First-principles data

When y-Y₂Si₂O₇ (-2% (001) biaxial strain) is calculated with PBEsol, the m_e* is 0.48 m_0.
We ran PBEsol on Zn₃Mg₄O₇ (R3̄m) (-3% (0001) biaxial strain) and found that its m_e* is 0.34 m_0.
We ran r2SCAN+rVV10 on ordered Sn₀.₅Ge₀.₅S₀.₅Se₀.₅ (Pm) (+0.75% shear deformation between [100] and [001]) and found that its m_e* is 0.31 m_0.
When C₁₀H₁₀Fe (P2₁/c) (4 GPa) is calculated with r2SCAN+D3(BJ), the m_e* is 2.58 m_0.
We ran r2SCAN+D3(BJ) on C20H20S2 (P-1) (at 2 GPa) (remark: doubtful: two programs disagree under rVV10) and found that its m_e* is 2.27 m_0.
We ran PBEsol on ZrMgN₂ (I4₁/amd) and found that its m_e* is 0.24 m_0.
We ran r2SCAN on AlIn₅P₄As₂ (P3m1) and found that its m_e* is 0.07 m_0.
When Cu2CdSiTe4 (Ama2) is calculated with r2SCAN (remark: doubtful), the m_e* is 0.27 m_0.